Calculated properties

Crystal	Case	Functional	Remark	Result
amorphous InGaZnO4 with a low mass density of 5.24 g cm⁻³	In atom (neighbours O at 2.15, 2.21, 2.25, 2.30 and 2.48 Å; H at 1.76 Å; nearest metal Zn at 2.91 Å; 1.76 Å from the defect) at an O vacancy holding two H (charge 0; as two H on metals; the missing O was bonded to 2 Ga and 1 Zn; nearest metals Ga at 1.7 Å, Ga at 1.9 Å, Zn at 3.4 Å, In at 3.9 Å and Ga at 4.1 Å)	r2SCAN ΔSCF	not checked against measurements; a learned potential made the glass	core-level In 3d binding-energy shift (relative to its element's mean in the defect-free film) -0.06 eV
amorphous In-Ga-Zn-O (In:Ga:Zn = 10:1:1)	In atom (neighbours O at 2.11, 2.16, 2.17, 2.17 and 2.23 Å; H at 2.00 Å; nearest metal In at 3.19 Å; 2.0 Å from the defect) at an O vacancy holding two H (charge 0; as two H on metals; the missing O was bonded to 4 In; nearest metals In at 2.1 Å, In at 2.2 Å, In at 2.3 Å, In at 2.3 Å and In at 3.4 Å)	r2SCAN ΔSCF	not checked against measurements; a learned potential made the glass	core-level In 3d binding-energy shift (relative to its element's mean in the defect-free film) 0.05 eV
amorphous In-Ga-Zn-O (In:Ga:Zn = 3:1:2)	In atom (neighbours O at 2.08, 2.10, 2.20, 2.21, 2.26 and 2.38 Å; nearest metal Zn at 3.11 Å; 2.81 Å from the defect) at interstitial H (charge +1; as a hydroxyl; nearest metals Ga at 2.4 Å, In at 2.6 Å, In at 2.6 Å, Zn at 2.7 Å and In at 2.8 Å)	r2SCAN ΔSCF	not checked against measurements; a learned potential made the glass; without the cell's charged background, about 0.2 eV higher per unit of positive charge	core-level In 3d binding-energy shift (relative to its element's mean in the defect-free film) 0.13 eV
amorphous In-Ga-Zn-O (In:Ga:Zn = 5:1:6)	In atom (neighbours O at 2.01, 2.04, 2.12 and 2.31 Å; nearest metal Zn at 3.07 Å; 2.22 Å from the defect) at an O vacancy (charge +2; the missing O was bonded to 2 In and 1 Ga; nearest metals In at 2.2 Å, Ga at 2.5 Å, Zn at 3.2 Å, Zn at 3.3 Å and In at 3.3 Å)	HSE06 ΔSCF on r2SCAN geometries	not checked against measurements; a learned potential made the glass; includes a lasting rearrangement of the glass; without the cell's charged background, about 0.2 eV higher per unit of positive charge	core-level In 3d binding-energy shift (relative to its element's mean in the defect-free film) 0.70 eV
amorphous oxide of In and Zn in the atomic ratio 5:1	In atom (neighbours O at 2.12, 2.13, 2.16, 2.18 and 2.34 Å; H at 1.98 Å; nearest metal In at 3.16 Å; 1.98 Å from the defect) at interstitial H (charge -1; as H on metal; nearest metals In at 2.0 Å, In at 2.0 Å, In at 2.7 Å, In at 3.1 Å and In at 3.2 Å)	HSE06 ΔSCF on r2SCAN geometries	not checked against measurements; a learned potential made the glass; usually not the lowest form at this charge; includes a lasting rearrangement of the glass; without the cell's charged background, about 0.2 eV higher per unit of positive charge	core-level In 3d binding-energy shift (relative to its element's mean in the defect-free film) 0.09 eV
bixbyite indium oxide	Zn substituting for In paired with an O vacancy, charge +1, on the In site with 6 O at 2.13 to 2.23 Å, atom: In with 5 O at 2.09 to 2.15 Å, 2.4 Å from the defect	PBEsol ΔSCF on r2SCAN geometries	such values missed their lab check, which had only other elements	core-level In 3d binding-energy shift (relative to the same site in the perfect crystal) 0.78 eV; core-level In 3d binding-energy shift (relative to the mean over In's sites in the perfect crystal) 0.75 eV
amorphous In-Ga-Zn-O (In:Ga:Zn = 2:1:1)	In atom (with a share of the trapped electrons; neighbours O at 2.04, 2.08, 2.20 and 2.22 Å; nearest metal Zn at 2.64 Å; 2.11 Å from the defect) at an O vacancy (charge 0; the missing O was bonded to 3 In and 1 Zn; nearest metals Zn at 1.7 Å, In at 2.1 Å, In at 2.1 Å, In at 2.6 Å and In at 3.5 Å)	HSE06 ΔSCF on r2SCAN geometries	not checked against measurements; a learned potential made the glass	core-level In 3d binding-energy shift (relative to its element's mean in the defect-free film) -0.26 eV